Computed values

Within DFT (r2SCAN), W-for-Rh substitution at the Σ5 (310)[001] symmetric tilt grain boundary in RhAl of CsCl type (Rh-site substitution at the site of greatest compression, GB area per solute 0.84 nm²) (remark: not checked against measurements) is found to have a segregation energy E_seg (zero: solute substituting in bulk RhAl, negative: bound) of 0.31 eV.